First-principles data

* diamond cubic Si (space group Fd-3m), In on Si's site next to interstitial Ni, charge 0, spin 1/2, about Cs symmetry, nucleus: In with 4 Si at 2.48 to 2.68 Å and 1 Ni at 2.53 Å, part of the defect, 2.53 Å from the atom with the most spin: HSE06 (remark: the isotropic part lacks core polarization) principal ¹¹⁵In hyperfine value (smallest in size) -59.4 MHz, principal ¹¹⁵In hyperfine value (middle in size) -68.7 MHz, principal ¹¹⁵In hyperfine value (largest in size) 115 MHz
* c-diindium trioxide, Hf-Mg pair (Hf_{In}–Mg_{In}), charge +1, spin 1/2, on the In site with 6 O at a mean 2.18 Å and the In site with 6 O at a mean 2.19 Å, about C1 symmetry, nucleus: In with 6 O at 2.12 to 2.32 Å, 4.82 Å from the atom with the most spin: HSE06 (remark: the isotropic part lacks core polarization) principal ¹¹⁵In hyperfine value (smallest in size) -53.1 MHz, principal ¹¹⁵In hyperfine value (middle in size) -57.2 MHz, principal ¹¹⁵In hyperfine value (largest in size) -57.6 MHz